Calculated properties

Calculations on an In atom (bonded to 6 O; to 5 O without the defect; 2.49 Å from the defect) at interstitial H (charge +1; as a hydroxyl; nearest metals Ga at 2.4 Å, In at 2.5 Å, In at 2.5 Å, Zn at 2.7 Å and Ga at 2.9 Å) in amorphous indium gallium zinc oxide with an atomic ratio of In:Ga:Zn = 1:3:2 with LAK on r2SCAN geometries (remark: such values missed their lab check, which had only other elements; a learned potential made the glass) yield a ¹¹⁵In quadrupolar coupling constant C_Q of -192 MHz.